pyrochlore Cd2Re2O7
functional: BEEF-vdW
spin moment of Re: 0.53 μB